Simulation summary

## InAl3SbAs3 (R3m)
DFT-PBE results
density: 4.239 g/cm³
mean distance to the nearest neighbour: 2.533 Å
lattice constant a: 4.211 Å
lattice constant c: 82.99 Å
mean distance from the Sb site to its 4 nearest neighbours: 2.706 Å

## BAl3N4 (Pm)
DFT-PBE results
density: 3.250 g/cm³
mean distance to the nearest neighbour: 1.741 Å
lattice constant a: 4.808 Å
lattice constant b: 3.007 Å
lattice constant c: 5.223 Å
β of the conventional cell: 90.38 °